According to r2SCAN, neutral V_Ge (site 8 of 12) in Ge6C (R3m) (C-rich limit, 42-atom supercell) has a formation enthalpy of 2.52 eV.

According to r2SCAN+SOC, neutral Al_Ti (site 2 of 3) in Ti5TaAl2C4 (P-3m1) (48-atom cell, μi = μi(pure element)) (remark: doubtful: it includes the strain energy of another functional's geometry) has a formation enthalpy of 2.08 eV.

At the r2SCAN level, a neutral Cd-on-Sn antisite (site 2 of 2) in MgCd3Sn2O6 (Pm) (24-atom cell, from the pure elements) (remark: doubtful: it includes the strain energy of another functional's geometry) shows a formation enthalpy of 1.46 eV.

According to optB88-vdW, neutral Ga_Sb (next to 1 Al and 3 Ga) in Ga5Al3As6Sb2 (Pm) (32-atom cell, μi = μi(pure element)) (remark: doubtful: it includes the strain energy of another functional's geometry) has a formation enthalpy of 0.93 eV.

According to HSE06, neutral O_i in K4Ta3NbO12 (Im-3m) (40-atom cell, μi = μi(pure element)) (remark: doubtful: it includes the strain energy of another functional's geometry) has a formation enthalpy of 2.12 eV.

According to PBEsol, neutral V_Te (site 1 of 5) in Hg2Zn4SeTe5 (P3m1) (36-atom cell, μi = μi(pure element)) has a formation enthalpy of 2.85 eV.

According to r2SCAN, neutral V_Sb (4-fold site) in RbMg4Sb3 (R-3m) (32-atom cell, μi = μi(pure element)) has a formation enthalpy of 3.20 eV.

At the r2SCAN level, neutral v_O (next to 2 Ta and 1 V) in VTaO4 (I4_1md) (36-atom cell, μi = μi(pure element)) shows a formation enthalpy of 6.25 eV.

According to LDA, neutral Cu_i in InAlP2 (Pmm2) (24-atom cell, μi = μi(pure element)) (remark: doubtful: it includes the strain energy of another functional's geometry) has a formation enthalpy of 1.55 eV.

At the r2SCAN+rVV10 level, neutral Ni_Ag (site 7 of 8) in NiAg8In5 (Pm) (28-atom cell, μi = μi(pure element)) shows a formation enthalpy of 0.38 eV.

At the SevenNet-l3i5 (machine-learned potential) level, neutral V_O (2-fold site) in BaO8Cl2 (Fddd) (44-atom cell, μi = μi(pure element)) shows a formation enthalpy of -0.05 eV.

At the LDA level, neutral V_Pd (next to 6 Ga and 3 U) in UPdGa (P31m) (27-atom cell, μi = μi(pure element)) (remark: doubtful: it includes the strain energy of another functional's geometry) shows a formation enthalpy of 2.24 eV.

According to r2SCAN, a neutral Co vacancy in TaCo2Ni (P4/mmm) (32-atom cell, from the pure elements) has a formation enthalpy of 1.94 eV.

At the TM level, neutral V_Al (14-fold site) in RuNi4Al5 (P4/m) (30-atom cell, μi = μi(pure element)) (remark: doubtful: it includes the strain energy of another functional's geometry) shows a formation enthalpy of 3.25 eV.

According to SevenNet-0 (machine-learned potential), a neutral Mo vacancy in Ti3WMo2B4 (Amm2) (30-atom cell, from the pure elements) has a formation enthalpy of 2.88 eV.

According to MACE-MPA-0 (machine-learned potential), neutral Te_Se in Ag2CdSiSeTe3 (Cm) (32-atom cell, μi = μi(pure element)) has a formation enthalpy of 0.32 eV.